At the r2SCAN+U level, CaEuFeNbO6 (F-43m, No. 216) shows a plasma frequency of 0.50 eV, a rms Fermi velocity of 1.11 ×10⁵ m/s, a resistivity times mean free path of 340 ×10⁻¹⁶ Ω m² and a spin polarisation of current of 100 %.

According to r2SCAN, ScCo2Sn (P6_3/mmc, No. 194) has a plasma frequency of 2.12 eV, a rms Fermi velocity of 2.34 ×10⁵ m/s, a resistivity times mean free path of 28.6 ×10⁻¹⁶ Ω m², a lowest plasma frequency of 1.91 eV, a highest plasma frequency of 2.50 eV and a resistivity times mean free path along best axis of 19.4 ×10⁻¹⁶ Ω m².

According to r2SCAN+rVV10, In2TaF8 (P-1, No. 2) has a plasma frequency of 1.95 eV, a rms Fermi velocity of 3.86 ×10⁵ m/s, a resistivity times mean free path of 52.2 ×10⁻¹⁶ Ω m², a lowest plasma frequency of 0.57 eV, a highest plasma frequency of 2.46 eV and a resistivity times mean free path along best axis of 33.4 ×10⁻¹⁶ Ω m².

At the r2SCAN level, Ca2Ni4GaSn3 (P-4m2, No. 115) shows a plasma frequency of 4.62 eV, a rms Fermi velocity of 5.07 ×10⁵ m/s, a resistivity times mean free path of 12.0 ×10⁻¹⁶ Ω m², a lowest plasma frequency of 3.68 eV, a highest plasma frequency of 5.02 eV and a resistivity times mean free path along best axis of 9.91 ×10⁻¹⁶ Ω m².

At the r2SCAN level, Ti3NiAl2N (Fd-3m) shows a plasma frequency of 1.62 eV, a rms Fermi velocity of 2.16 ×10⁵ m/s and a resistivity times mean free path of 41.5 ×10⁻¹⁶ Ω m².

At the r2SCAN level, TaNb5Ru6 (Cmmm, No. 65) shows a plasma frequency of 5.25 eV, a rms Fermi velocity of 4.37 ×10⁵ m/s, a resistivity times mean free path of 8.61 ×10⁻¹⁶ Ω m², a lowest plasma frequency of 4.94 eV, a highest plasma frequency of 5.50 eV and a resistivity times mean free path along best axis of 8.23 ×10⁻¹⁶ Ω m².

At the r2SCAN level, Au3P (Pmmn, No. 59) shows a plasma frequency of 4.09 eV, a rms Fermi velocity of 6.69 ×10⁵ m/s, a resistivity times mean free path of 21.2 ×10⁻¹⁶ Ω m², a lowest plasma frequency of 3.14 eV, a highest plasma frequency of 5.18 eV and a resistivity times mean free path along best axis of 13.5 ×10⁻¹⁶ Ω m².

According to r2SCAN, LaAuGa4 (P2_1/m, No. 11) has a plasma frequency of 4.47 eV, a rms Fermi velocity of 6.58 ×10⁵ m/s, a resistivity times mean free path of 17.9 ×10⁻¹⁶ Ω m², a lowest plasma frequency of 4.15 eV, a highest plasma frequency of 4.65 eV and a resistivity times mean free path along best axis of 16.7 ×10⁻¹⁶ Ω m².

At the r2SCAN level, BaPdSi (P2_13, No. 198) shows a plasma frequency of 2.26 eV, a rms Fermi velocity of 4.77 ×10⁵ m/s and a resistivity times mean free path of 46.1 ×10⁻¹⁶ Ω m².

According to r2SCAN+rVV10, BaIr (P6_3/mmc, No. 194) has a plasma frequency of 2.83 eV, a rms Fermi velocity of 4.11 ×10⁵ m/s, a resistivity times mean free path of 28.4 ×10⁻¹⁶ Ω m², a lowest plasma frequency of 1.49 eV, a highest plasma frequency of 3.30 eV and a resistivity times mean free path along best axis of 20.3 ×10⁻¹⁶ Ω m².

At the r2SCAN level, HoAg2In (Fm-3m, No. 225) shows a plasma frequency of 5.13 eV, a rms Fermi velocity of 7.82 ×10⁵ m/s and a resistivity times mean free path of 15.8 ×10⁻¹⁶ Ω m².

At the r2SCAN level, Pd6Ga2B (Fm-3m, No. 225) shows a plasma frequency of 4.09 eV, a rms Fermi velocity of 4.62 ×10⁵ m/s and a resistivity times mean free path of 15.4 ×10⁻¹⁶ Ω m².

According to r2SCAN, RhPt2Ag (P4/mmm) has a plasma frequency of 6.19 eV, a rms Fermi velocity of 5.45 ×10⁵ m/s, a resistivity times mean free path of 7.97 ×10⁻¹⁶ Ω m², a lowest plasma frequency of 5.05 eV, a highest plasma frequency of 6.69 eV and a resistivity times mean free path along best axis of 6.86 ×10⁻¹⁶ Ω m².

At the r2SCAN level, ThMgZn (P-62m) shows a plasma frequency of 1.85 eV, a rms Fermi velocity of 2.63 ×10⁵ m/s, a resistivity times mean free path of 41.8 ×10⁻¹⁶ Ω m², a lowest plasma frequency of 1.70 eV, a highest plasma frequency of 2.12 eV and a resistivity times mean free path along best axis of 34.2 ×10⁻¹⁶ Ω m².

According to r2SCAN+rVV10, Sr2RhIr (Cm, No. 8) has a plasma frequency of 3.09 eV, a rms Fermi velocity of 3.93 ×10⁵ m/s, a resistivity times mean free path of 21.8 ×10⁻¹⁶ Ω m², a lowest plasma frequency of 1.23 eV, a highest plasma frequency of 3.86 eV and a resistivity times mean free path along best axis of 14.5 ×10⁻¹⁶ Ω m².

According to r2SCAN, TaPd2Pt (I-4m2, No. 119) has a plasma frequency of 4.50 eV, a rms Fermi velocity of 6.07 ×10⁵ m/s, a resistivity times mean free path of 15.4 ×10⁻¹⁶ Ω m², a lowest plasma frequency of 4.44 eV, a highest plasma frequency of 4.62 eV and a resistivity times mean free path along best axis of 14.1 ×10⁻¹⁶ Ω m².

At the r2SCAN level, TiPd14Sn (P4/mmm, No. 123) shows a plasma frequency of 3.72 eV, a rms Fermi velocity of 2.98 ×10⁵ m/s, a resistivity times mean free path of 12.5 ×10⁻¹⁶ Ω m², a lowest plasma frequency of 3.31 eV, a highest plasma frequency of 3.91 eV and a resistivity times mean free path along best axis of 12.0 ×10⁻¹⁶ Ω m².

At the r2SCAN level, Ca4Rh (Pm-3m, No. 221) shows a plasma frequency of 3.71 eV, a rms Fermi velocity of 4.98 ×10⁵ m/s and a resistivity times mean free path of 19.0 ×10⁻¹⁶ Ω m².

At the r2SCAN level, Sc5In (Cmmm, No. 65) shows a plasma frequency of 1.43 eV, a rms Fermi velocity of 1.86 ×10⁵ m/s, a resistivity times mean free path of 48.4 ×10⁻¹⁶ Ω m², a lowest plasma frequency of 1.23 eV, a highest plasma frequency of 1.56 eV and a resistivity times mean free path along best axis of 43.8 ×10⁻¹⁶ Ω m².

According to r2SCAN+rVV10, La4SnSeS2 (P2/m, No. 10) has a plasma frequency of 2.88 eV, a rms Fermi velocity of 4.71 ×10⁵ m/s, a resistivity times mean free path of 29.4 ×10⁻¹⁶ Ω m², a lowest plasma frequency of 2.53 eV, a highest plasma frequency of 3.18 eV and a resistivity times mean free path along best axis of 24.0 ×10⁻¹⁶ Ω m².

At the r2SCAN level, Ti6FeCo (Amm2, No. 38) shows a plasma frequency of 1.97 eV, a rms Fermi velocity of 1.57 ×10⁵ m/s, a resistivity times mean free path of 22.0 ×10⁻¹⁶ Ω m², a lowest plasma frequency of 0.99 eV, a highest plasma frequency of 2.99 eV and a resistivity times mean free path along best axis of 10.6 ×10⁻¹⁶ Ω m².

According to r2SCAN, Cr23C6 (Fm-3m, No. 225) has a plasma frequency of 0.94 eV, a rms Fermi velocity of 0.85 ×10⁵ m/s, a resistivity times mean free path of 51.9 ×10⁻¹⁶ Ω m² and a spin polarisation of current of 22 %.

According to r2SCAN, Ba2Sr7Ca3 (P2/m) has a plasma frequency of 1.15 eV, a rms Fermi velocity of 2.24 ×10⁵ m/s, a resistivity times mean free path of 92.3 ×10⁻¹⁶ Ω m², a lowest plasma frequency of 0.86 eV, a highest plasma frequency of 1.34 eV and a resistivity times mean free path along best axis of 63.2 ×10⁻¹⁶ Ω m².

According to r2SCAN, Ag2GeAsSe4 (P1, No. 1) has a plasma frequency of 2.36 eV, a rms Fermi velocity of 3.08 ×10⁵ m/s, a resistivity times mean free path of 28.4 ×10⁻¹⁶ Ω m², a lowest plasma frequency of 1.89 eV, a highest plasma frequency of 2.77 eV and a resistivity times mean free path along best axis of 20.8 ×10⁻¹⁶ Ω m².

According to r2SCAN, Ta3Nb2 (I4/mmm, No. 139) has a plasma frequency of 8.32 eV, a rms Fermi velocity of 6.08 ×10⁵ m/s, a resistivity times mean free path of 4.51 ×10⁻¹⁶ Ω m², a lowest plasma frequency of 7.84 eV, a highest plasma frequency of 8.55 eV and a resistivity times mean free path along best axis of 4.25 ×10⁻¹⁶ Ω m².

At the r2SCAN level, SmCoAsO (P4/nmm, No. 129) shows a plasma frequency of 3.42 eV, a rms Fermi velocity of 5.53 ×10⁵ m/s, a resistivity times mean free path of 23.3 ×10⁻¹⁶ Ω m², a lowest plasma frequency of 0.54 eV, a highest plasma frequency of 4.17 eV and a resistivity times mean free path along best axis of 15.7 ×10⁻¹⁶ Ω m².

According to r2SCAN, Y3Ru2 (P6_3/m, No. 176) has a plasma frequency of 2.46 eV, a rms Fermi velocity of 2.98 ×10⁵ m/s, a resistivity times mean free path of 29.3 ×10⁻¹⁶ Ω m², a lowest plasma frequency of 1.38 eV, a highest plasma frequency of 3.78 eV and a resistivity times mean free path along best axis of 14.8 ×10⁻¹⁶ Ω m².

According to r2SCAN, Ti4CoPd3 (P4/mmm, No. 123) has a plasma frequency of 3.87 eV, a rms Fermi velocity of 3.23 ×10⁵ m/s, a resistivity times mean free path of 11.6 ×10⁻¹⁶ Ω m², a lowest plasma frequency of 3.11 eV, a highest plasma frequency of 4.20 eV and a resistivity times mean free path along best axis of 9.60 ×10⁻¹⁶ Ω m².

At the r2SCAN level, CrN (I4/m, No. 87) shows a plasma frequency of 2.91 eV, a rms Fermi velocity of 2.91 ×10⁵ m/s, a resistivity times mean free path of 17.9 ×10⁻¹⁶ Ω m², a lowest plasma frequency of 1.75 eV, a highest plasma frequency of 4.40 eV and a resistivity times mean free path along best axis of 7.68 ×10⁻¹⁶ Ω m².

At the r2SCAN level, Ta6NiRu (Pm-3, No. 200) shows a plasma frequency of 3.45 eV, a rms Fermi velocity of 3.52 ×10⁵ m/s and a resistivity times mean free path of 15.8 ×10⁻¹⁶ Ω m².

According to r2SCAN, NiPt3Al4 (R3, No. 146) has a plasma frequency of 2.59 eV, a rms Fermi velocity of 4.60 ×10⁵ m/s, a resistivity times mean free path of 36.3 ×10⁻¹⁶ Ω m², a lowest plasma frequency of 2.54 eV, a highest plasma frequency of 2.62 eV and a resistivity times mean free path along best axis of 35.6 ×10⁻¹⁶ Ω m².

According to r2SCAN+U+rVV10, Tl3NiCl6 (P2_1/c, No. 14) has a plasma frequency of 0.90 eV, a rms Fermi velocity of 2.45 ×10⁵ m/s, a resistivity times mean free path of 161 ×10⁻¹⁶ Ω m², a lowest plasma frequency of 0.86 eV, a highest plasma frequency of 0.92 eV and a resistivity times mean free path along best axis of 155 ×10⁻¹⁶ Ω m².